First-principles data

1. Hf4ZrSTe9 [Cm], sheet, 2 layers: r2SCAN+D3(BJ) work function 4.90 eV
2. Ir3Co [Imm2], (100) surface, 4.0 Å film: PBEsol magnetic moment 0.63 μB/atom
3. Sr2HfS4 [Pbam], (100) surface, 7.3 Å film: r2SCAN+SOC (remark: doubtful: it includes the strain energy of another functional's geometry) surface energy 0.92 J/m2
4. CrTiZrN3 [I4mm], (110) surface, 8.7 Å film: PBEsol surface energy 1.25 J/m2